r²SCAN predicts that intergranular diffusion of tantalum along the Σ5(210)[001] symmetrical tilt boundary of bcc molybdenum (remark: this method missed its lab check; may depend on the cell's width) has a Ta_Mo–V_Mo pair migration barrier along [001] of 2.13 eV, a Ta_Mo–V_Mo pair migration barrier along [1-20] of 3.22 eV and a migration activation energy Em of interstitial(cy) Ta parallel to [1-20] of 2.59 eV.